{"formula": "Ni7Sn", "sg": "P-6m2", "xc": "AM05", "remark": "doubtful: it includes the strain energy of another functional's geometry", "ΔEf [eV per atom]": 0.0}